First-principles data

At the optB88-vdW level, the Zr$_{4}$IrPt(101) surface (P4/mcc) (d$_{slab}$ = 4.2 Å) shows a work function of 3.16 eV.
At the GGA-PBEsol level, a slab cut parallel to the (001) plane of PdIn (approximately 10 Å thick) shows a work function of 4.40 eV.
At the r²SCAN level, the ScFe$_{4}$P$_{2}$(001) surface (P4$_{2}$/mnm) (d$_{slab}$ = 5.3 Å) (remark: doubtful) shows a work function of 4.09 eV.
According to HISS, a slab cut parallel to the (10$\bar{1}$0) plane of Ti$_{4}$Ir$_{3}$ (~13 Å thick, outermost Ti replaced by Hf) has a work function of 3.47 eV.
At the r²SCAN level, the (110) surface of ZrRuNiIn (F-43m) (9.0 Å film) shows a work function of 4.11 eV.
According to HSE, the (10-11) surface of Al (R-3m) (12.2 Å film) has a work function of 4.04 eV. Experiment gives Al (phase not stated) a work function of 4.25 eV (vacuum work function).
At the HISS level, the WMo$_{3}$C$_{4}$(100) surface (Pmn2$_{1}$) (d$_{slab}$ = 7.2 Å) shows a work function of 4.39 eV.
At the GGA-PBEsol level, a slab cut parallel to the (100) plane of CaFe$_{2}$SiP (~8 Å thick, outermost Ca replaced by Sr) shows a work function of 3.55 eV.
At the optB88-vdW level, the (101) surface of La2Rh2Pd (P4/mbm) (5.1 Å film) shows a work function of 3.09 eV.
At the GGA-PBEsol level, a slab cut parallel to the (110) plane of MgZrZn$_{2}$ (~9 Å thick, outermost Mg replaced by Ag) shows a work function of 4.13 eV.
At the r²SCAN+D3(BJ) level, a two-dimensional crystal of TaW$_{2}$S$_{3}$Se$_{3}$ (Cm) (layer count 1) (remark: doubtful) shows a work function of 5.33 eV.
At the mBEEF level, a slab cut parallel to the (10$\bar{1}$1) plane of MgPd$_{6}$Ga$_{8}$ (~12 Å thick, indexed on the ordered crystal's axes) shows a work function of 4.59 eV.